Calculated properties

At the HSEsol level, the (11-20) facet of LiNbO3-type MgSnO₃ (10.5 Å thick) shows an IP of 7.88 eV.
According to PBEsol, the (010) facet of CaAg₂ZnF₈ [C2/m, No. 12] (6.9 Å thick) has an IP of 7.66 eV.
According to r2SCAN, the (11-20) surface of MgHgS2 [R-3m] (5.9 Å film) has an IP of 5.74 eV.
At the SOGGA level, the (010) surface of MgInBr3 [Pnma] (5.9 Å film) shows an IP of 6.17 eV.
According to HSE06, the (010) surface of Ba2ThAg2Se5 [C2/m] (4.3 Å film) has an IP of 5.40 eV.
According to HISS+SOC, the (001) facet of BaCuBSe₃ [C2/m, No. 12] (14.1 Å thick) has an IP of 5.22 eV.
According to r2SCAN, the (010) facet of CdHg₄SeTe₄ [Imm2, No. 44] (6.8 Å thick) has an IP of 5.10 eV.
At the HSE06 level, the (010) facet of K₂W₂O₇ [P2₁/c, No. 14] (6.9 Å thick) shows an IP of 6.43 eV.
According to PBEsol+D3, a nanosheet of ordered In₀.₅Ga₀.₅Te [P3m1, No. 156] (1 ML) (remark: doubtful) has an IP of 5.08 eV.
At the r2SCAN level, the (11-20) facet of KCrOsO₆ [P312, No. 149] (10.2 Å thick) (remark: not the ground state) shows an IP of 5.81 eV.
According to LDA, the (100) surface of LiSbS [P21/m] (8.8 Å film) has an IP of 4.86 eV.
At the PBEsol level, a neutral Te vacancy in a sheet of InGaSTe (36-atom cell) (remark: doubtful) shows an IP of 5.90 eV.
According to HSE12s+SOC, the (100) surface of In2Ga2AlAs5 [I-4m2] (8.2 Å film) has an IP of 5.38 eV.
According to HISS, a nanosheet of WMo₂S₅Te (remark: doubtful) has an IP of 5.75 eV.
At the vdW-DF-cx level, a sheet of SiSSe [P21/c] (2 layers) shows an IP of 6.26 eV.
At the HISS level, the (11-20) facet of Mg₂Zn₃SSe₄ [R3m, No. 160] (6.0 Å thick) shows an IP of 6.77 eV.
According to r2SCAN, the (001) facet of SrHN [Cmcm, No. 63] (16.3 Å thick) has an IP of 2.70 eV.
According to WC, a film with its surfaces parallel to the (001) planes of Sr₂SbBr (t_film ≈ 10 Å, surface ∥ parent {100}_cubic, outermost Sb → Bi) has an IP of 3.84 eV.
According to HSE12, the (0001) facet of Na₃ScBr₆ [P-31c, No. 163] (12.9 Å thick) has an IP of 8.68 eV.
According to LDA, the (100) surface of Hg3STe2 [Imm2] (8.9 Å film) has an IP of 5.20 eV.
According to LDA, the (110) surface of Ca2Ni3O8 [C2/m] (15.0 Å film) has an IP of 5.37 eV.
At the r2SCAN+D3(BJ)-ATM level, a nanosheet of CdI₂ [R-3m, No. 166] (3 layers thick) shows an IP of 6.61 eV.
According to AM05, the (010) facet of Na₃Sr₂CaSb₂Bi [Amm2, No. 38] (7.0 Å thick) has an IP of 2.20 eV.
At the rVV10 level, the (110) facet of rock-salt SrS [Fm-3m, No. 225] (4.2 Å thick) shows an IP of 4.76 eV.